First-principles data

W₂FeB₂ [P4/mbm], uniaxial [001] strain of +1.5%, laterally clamped by TPSS → density of states within about 0.2 eV of the Fermi level 0.458 states/eV per atom, spin polarisation near the Fermi level -34.28 %, largest spin moment on one atom 1.635 μB, energy relative to the unstrained cell 3.666 meV/atom, uniaxial stress, positive in tension 7.531 GPa
BaAg₂ [P6/mmm] by HSE06 → density of states within about 0.2 eV of the Fermi level 0.304 states/eV per atom, mean Fermi velocity 8.125 10⁵ m/s
KPtH₃ [P6₃/mmc], in the KPdH₃ lattice by MGGAC (remark: doubtful) → density of states within about 0.2 eV of the Fermi level 0.085 states/eV per atom
rocksalt mercury selenide, starting from the I4/mmm structure by HSE12 → density of states within about 0.2 eV of the Fermi level 0.367 states/eV per atom, mean Fermi velocity 6.630 10⁵ m/s
Ti₄CoAl₃ [Cm], (001) in-plane biaxial strain of +1% by SOGGA11 → density of states within about 0.2 eV of the Fermi level 0.957 states/eV per atom
PdNiSn [P-62m] by TASK (remark: doubtful) → density of states within about 0.2 eV of the Fermi level 0.337 states/eV per atom
LiTiPt₆ [P4/mmm] by rMS-RPBEl → density of states within about 0.2 eV of the Fermi level 0.712 states/eV per atom
UCu₂ [Cmcm] by rVV10 → density of states within about 0.2 eV of the Fermi level 1.617 states/eV per atom, spin polarisation near the Fermi level 43.51 %, largest spin moment on one atom 1.874 μB